Computed values

At the GGA-PBEsol level, NiCo3 (space group No. 166) (+1.5% equibiaxial strain in (0001)) shows an average volume per atom of 11 Å³ per atom.